Calculated properties

Cd2ZnS2Se (space group Imm2)
functional: DFT (PBEsol)
longest distance from Zn to its first shell of neighbours: 2.456 Å

zincospiroffite (Zn2Te3O8), +2% isotropic strain within the (001) plane
functional: DFT (PBEsol)
longest distance from Zn to its first shell of neighbours: 2.213 Å
strain normal to the (001) plane: -1.394 %

ordered Mg0.25Zn0.75O (space group Cm), +1.2% isotropic strain within the (100) plane
functional: DFT (PBEsol)
longest distance from Zn to its first shell of neighbours: 1.999 Å
strain normal to the (100) plane: -1.321 %

intermetallic LaZnSn (space group Ima2), uniaxial strain ε = +1.6% along [010]
functional: DFT (PBEsol)
longest distance from Zn to its first shell of neighbours: 2.729 Å

Cd3ZnSSe3 (space group Pm), +1.6% biaxial strain in the (001) plane
functional: DFT (PBE)
longest distance from Zn to its first shell of neighbours: 2.568 Å
strain normal to the (001) plane: -1.561 %

Mg2CdZnO4 (space group Pm), +1.6% biaxial strain in the (001) plane
functional: DFT (PBE)
longest distance from Zn to its first shell of neighbours: 2.050 Å
strain normal to the (001) plane: -1.609 %

Hg4Zn2Se3Te3 (space group Pm), +3% biaxial strain in the (100) plane
functional: DFT (PBEsol)
longest distance from Zn to its first shell of neighbours: 2.703 Å
strain normal to the (100) plane: -3.021 %

ZnTa2O6 (zinc tantalum oxide) (space group C2/m), under 5 GPa
functional: DFT (PBEsol)
longest distance from Zn to its first shell of neighbours: 1.914 Å
change in volume: -3.745 %